formula  symmetry  case  theory  remark  result
HfTi3Mn3Ir  Pmmm  -  r2SCAN meta-GGA  doubtful  E_form -0.36 eV per atom
UReB3  P63/mmc, No. 194  uranium-site yttrium, 1 in 6  HSE06 hybrid DFT  doubtful: it includes the strain energy of another functional's geometry  substitution energy E_sub 0.33 eV
Sc3TaNb2C6(010) surface  C2/m, No. 12  14.3 Å film  r²SCAN+SOC  -  calculated energy band gap 0.00 eV
CrFe4Al6  Immm, No. 71  -  DFT (PBEsol)  -  calculated energy band gap 0.00 eV
LaPdGaAl2  -  thin (100)-oriented layer, about 9 Å thick ({100} on the underlying tetragonal axes), with Tl for the outermost Al  r2SCAN meta-GGA  -  WF 4.03 eV
La5PAs4(010) surface  Immm, No. 71  9.1 Å film  HISS  doubtful: this k-mesh is coarse for a metal  IP 4.04 eV
In5Al3As8  R3m, No. 160  arsenic-site sulfur (site 3 of 8), 1 in 24  TASK  -  calculated largest gap near EF 1.162 eV; calculated HOMO-LUMO gap 0.000 eV
Ba2WO3F4  Cc, No. 9  fluorine-site hydrogen (site 3 of 4), 1 in 16  r2SCAN meta-GGA  -  substitution energy E_sub 5.34 eV
BaCa2Au2  Cmc21  (010) surface, 14.6 Å film  HSE06 hybrid DFT  -  calculated energy band gap 0.00 eV
In2GaP2Sb  Imm2  Ge substituting for Ga, 1 in 5  r2SCAN meta-GGA  -  substitution energy E_sub 1.59 eV
AuNi3Sn3  Cm  (010) surface, 4.0 Å film  r2SCAN meta-GGA  -  average nearest-neighbor distance 2.490 Å; slab thickness between the outermost nuclei 2.943 Å; minimum interatomic distance 2.436 Å
CoAgAl2  I-4m2  (100) surface, 11.0 Å film  DFT (PBEsol)  -  E_surf 1.72 J/m²
alpha-Ta2C  P-3m1  Rh substituting for Ta, 1 in 18  HSE06 hybrid DFT  -  substitution energy E_sub 2.01 eV
Mg2C  Fm-3m, No. 225  magnesium-site selenium, 1 in 32  HISS  -  calculated largest gap near EF 1.469 eV; calculated HOMO-LUMO gap 1.469 eV
Cs3F2Cl  P-3m1  -  r²SCAN+D4  -  E_form -2.66 eV per atom
CaPd2Sn(10-10) surface  P63/mmc, No. 194  11.8 Å film  DFT (PBEsol)  -  near-Fermi-level density of states (DOS, window half-width ≈ 0.2 eV) 0.566 states/eV per atom